Within revPBE+D3, orthorhombic rubidium tetrachlorocuprate (Cmce) is found to have a local spin moment on Cu of 0.53 μB.

orthorhombic Y-123 (Pmmm) was studied in rVV10, where its local spin moment on Cu equals 0.00 μB.